## FeNi₃Rh₂ (C2/m, No. 12)
r2SCAN results
formation energy per atom: 0.0 eV atom⁻¹

## Tl₂BiSbS₄ (Imma, No. 74)
r²SCAN+rVV10 results
S 3p partial density of states at the Fermi level per eV per S atom: 0.005